Calculated properties

Within PET-OMat-S (machine-learned potential), GaAl₂La₃Ca₃Si₃ (C2) is found to have a VRH shear modulus G of 30.60 GPa, a Hill Young's modulus E_H of 76.60 GPa, a largest normal-mode wavenumber at the simulation cell's Brillouin-zone center of 323.0 cm^-1, a mixing energy relative to CaLaGaSi and CaLaAlSi in the Amm2 structure of 0.218 meV/atom, a Voigt-Reuss-Hill Poisson ratio ν_VRH of 0.252 and a longitudinal sound velocity v_l (polycrystalline) of 4.873 km/s.